First-principles data

Si–Ge bond cleavage in Si(GeH3)(OH)2-GeH3 (a cluster model of SiGe) by OH⁻ in aqueous solution, 1 M etchant, 4 more waters treated explicitly, associative channel by ωB97M-V/SMD//B3LYP-D4 (remark: this method missed its lab check; ωB97M-V's barriers for Ge and SiGe are far above those from measured etch rates) => Gibbs free energy of activation ΔG‡ at 25 °C for the greatest climb from the reactants or any previously reached minimum 56.5 kJ mol⁻¹, decadic logarithm of the Eyring–Polanyi rate per bond in s⁻¹ at 25 °C with etchant at 1 mol dm⁻³ 2.9, log10 of the bimolecular Eyring rate constant per bond (L mol⁻¹ s⁻¹, 25 °C, dilute limit) 6.5
the aqueous oxidation of the Si-Si bond of SiH(OSiH3)2-SiH3 (a cluster model of silicon's native oxide) by H2SO5, 3 further explicit waters, etchant at 1 mol/L, its parts already together, one-step oxidation by PBE0-D3(BJ)/SMD//B3LYP-D4 (remark: this method missed its lab check) => Gibbs free energy of activation ΔG‡ at 25 °C for the greatest climb from the reactants or any previously reached minimum 94.4 kJ mol⁻¹, decadic logarithm of the Eyring–Polanyi rate per bond in s⁻¹ at 25 °C with the pre-formed etchant complex at 1 mol dm⁻³ -3.7
NH3-assisted hydrolysis of the Si-H bond in Si(GeH3)3-H, a SiGe cluster model, in water, 1 M etchant, 3 more waters treated explicitly, associative channel by ωB97M-V/C-PCM//B3LYP-D4 (remark: this method missed its lab check) => Gibbs free energy of activation ΔG‡ at 25 °C for the greatest climb from the reactants or any previously reached minimum 108.3 kJ mol⁻¹, decadic logarithm of the Eyring–Polanyi rate per bond in s⁻¹ at 25 °C with etchant at 1 mol dm⁻³ -6.2
aqueous cleavage of the Si-O bond of Si(CH3)2-O in the ring Si(CH3)2O(SiH2O)3 (a cluster model of a low-k organosilicate) by water, extra explicit H2O: 3, medium: pure water, path: associative, not the lowest found by LC-ωPBE-D3(BJ)/SMD//B3LYP-D4 (remark: this method missed its lab check) => Gibbs free energy of activation ΔG‡ at 25 °C for the greatest climb from the reactants or any previously reached minimum 138.6 kJ mol⁻¹
Si-O scission by H3PO4(aq) in Si(OH)3-OAl(OH)2(H2O) (Al silicate cluster), 1 M etchant, 3 more waters treated explicitly, associative channel by LC-ωPBE-D3(BJ)/SMD//B3LYP-D4 (remark: this method missed its lab check; the metal has fewer neighbors than in many solids, so may react far more easily than its film; the metal may hold too few waters; forms with a further bridge, which can be much lower, were left out) => Gibbs free energy of activation ΔG‡ at 25 °C for the greatest climb from the reactants or any previously reached minimum 64.5 kJ mol⁻¹, decadic logarithm of the Eyring–Polanyi rate per bond in s⁻¹ at 25 °C with etchant at 1 mol dm⁻³ 1.5
bond-breaking attack by aqueous F⁻, with NH4⁺ present, on the Si–C bond of the low-k SiOCH model cluster Si(OSiH3)2(OH)–CH3, associative alternative to the most favorable pathway found, 1 M etchant as a preformed complex, 3 added explicit waters by r2SCAN-D4/SMD//B3LYP-D4 (remark: this method missed its lab check) => Gibbs free energy of activation ΔG‡ at 25 °C for the greatest climb from the reactants or any previously reached minimum 161.9 kJ mol⁻¹
oxidation by aqueous peracetic acid (PAA) of the Ge–Ge bond in germanium modeled as a Ge(OH)2F–GeH3 cluster, 1 M etchant, 3 extra explicit solvent waters, competing path to the lowest found, oxidation in multiple steps by LC-ωPBE-D3(BJ)/SMD//B3LYP-D4 (remark: this method missed its lab check; ωB97M-V's barriers for Ge and SiGe are far above those from measured etch rates) => Gibbs free energy of activation ΔG‡ at 25 °C for the greatest climb from the reactants or any previously reached minimum 133.2 kJ mol⁻¹
the aqueous oxidation of the Si-Si bond of SiH(OH)-SiH2 in the ring SiH(OH)(SiH2)5 (a cluster model of amorphous silicon) by peracetic acid, 3 further explicit waters, etchant at 1 mol/L, multistep oxidation by ωB97M-V/C-PCM//B3LYP-D4 (remark: this method missed its lab check) => Gibbs free energy of activation ΔG‡ at 25 °C for the greatest climb from the reactants or any previously reached minimum 92.6 kJ mol⁻¹, decadic logarithm of the Eyring–Polanyi rate per bond in s⁻¹ at 25 °C with etchant at 1 mol dm⁻³ -3.4
the aqueous cleavage of the Y-O bond of Y(OH)F(H2O)-OY(OH)2(H2O) (a cluster model of Y2O3) by F⁻, 3 further explicit waters, etchant at 1 mol/L, a path on which the metal first binds the new group by r2SCAN-D4/SMD//B3LYP-D4 (remark: this method missed its lab check; rough, as its top isn't a saddle; the metal has fewer neighbors than in many solids, so may react far more easily than its film; the metal may hold too few waters; ωB97M-V's barriers on metals are below measured ones; forms with a further bridge, which can be much lower, were left out) => Gibbs free energy of activation ΔG‡ at 25 °C for the greatest climb from the reactants or any previously reached minimum 31.5 kJ mol⁻¹, decadic logarithm of the Eyring–Polanyi rate per bond in s⁻¹ at 25 °C with etchant at 1 mol dm⁻³ 7.3
Ti–O bond cleavage in Ti(OH)3-OTi(OH)3 (a cluster model of TiO2) by HF2⁻ in aqueous solution, extra explicit waters: 2, etchant: 1 M, path: new group binds to the metal first by LC-ωPBE-D3(BJ)/SMD//B3LYP-D4 (remark: this method missed its lab check; the metal has fewer neighbors than in many solids, so may react far more easily than its film; the metal may hold too few waters; ωB97M-V's barriers on metals are below measured ones; forms with a further bridge, which can be much lower, were left out) => Gibbs free energy of activation ΔG‡ at 25 °C for the greatest climb from the reactants or any previously reached minimum 43.0 kJ mol⁻¹, decadic logarithm of the Eyring–Polanyi rate per bond in s⁻¹ at 25 °C with etchant at 1 mol dm⁻³ 5.3
aqueous-phase Sn–O bond scission by HF + H3O⁺ in the SnO2 model cluster SnF3-OSn(OH)3, 3 more waters included explicitly, 1 mol dm⁻³ etchant with its components already associated, metal first takes up the new ligand by PBE0-D3(BJ)/SMD//B3LYP-D4 (remark: this method missed its lab check; the metal has fewer neighbors than in many solids, so may react far more easily than its film; the metal may hold too few waters; ωB97M-V's barriers on metals are below measured ones; forms with a further bridge, which can be much lower, were left out) => Gibbs free energy of activation ΔG‡ at 25 °C for the greatest climb from the reactants or any previously reached minimum 68.7 kJ mol⁻¹, decadic logarithm of the Eyring–Polanyi rate per bond in s⁻¹ at 25 °C with the pre-formed etchant complex at 1 mol dm⁻³ 0.8
the aqueous oxidation of the Si-Ge bond of SiH3-GeH3 (a cluster model of SiGe) by H2O2 with HF, 3 further explicit waters, etchant at 1 mol/L, its parts already together, an alternative to the lowest path found, one-step oxidation by r2SCAN-D4/SMD//B3LYP-D4 (remark: this method missed its lab check; ωB97M-V's barriers for Ge and SiGe are far above those from measured etch rates) => Gibbs free energy of activation ΔG‡ at 25 °C for the greatest climb from the reactants or any previously reached minimum 87.0 kJ mol⁻¹
the aqueous cleavage of the Ge-H bond of Ge(GeH3)3-H (a cluster model of germanium) by OH⁻ with N(CH3)4⁺, 3 further explicit waters, etchant at 1 mol/L, its parts already together, an alternative to the lowest path found, direct path with no adduct by PBE0-D3(BJ)/SMD//B3LYP-D4 (remark: this method missed its lab check; ωB97M-V's barriers for Ge and SiGe are far above those from measured etch rates) => Gibbs free energy of activation ΔG‡ at 25 °C for the greatest climb from the reactants or any previously reached minimum 119.1 kJ mol⁻¹
Si(SiH3)3-Cl + OH⁻ (Si-Cl cleavage in water, cluster model of halogen-etched Si), 1 M etchant, no further explicit water, direct path not via an adduct by r2SCAN-D4/SMD//B3LYP-D4 (remark: this method missed its lab check; rough, as its top isn't a saddle; with so few waters the barrier may be far off) => Gibbs free energy of activation ΔG‡ at 25 °C for the greatest climb from the reactants or any previously reached minimum 17.6 kJ mol⁻¹, decadic logarithm of the Eyring–Polanyi rate per bond in s⁻¹ at 25 °C with etchant at 1 mol dm⁻³ 9.7
aqueous cleavage of the Ge-Si bond of Ge(OH)2-Si on an edge of a ten-atom cage cut from silicon and capped with H, as on a (100) face, with Si elsewhere (a cluster model of SiGe) by water, extra explicit H2O: 3, medium: pure water, path: associative, not the lowest found by ωB97M-V/SMD//B3LYP-D4 (remark: this method missed its lab check; ωB97M-V's barriers for Ge and SiGe are far above those from measured etch rates) => Gibbs free energy of activation ΔG‡ at 25 °C for the greatest climb from the reactants or any previously reached minimum 132.9 kJ mol⁻¹
aqueous cleavage of the Ge-Ge bond of GeH-Ge at a corner of a ten-atom cage cut from germanium and capped with H, as on a (111) face (a cluster model of germanium) by HF, plus 3 explicit H2O, etchant conc. 1 M, proceeding directly with no adduct on a path other than the lowest found by LC-ωPBE-D3(BJ)/SMD//B3LYP-D4 (remark: this method missed its lab check; rough, as a constrained structure stands in for a saddle; ωB97M-V's barriers for Ge and SiGe are far above those from measured etch rates) => Gibbs free energy of activation ΔG‡ at 25 °C for the greatest climb from the reactants or any previously reached minimum 207.5 kJ mol⁻¹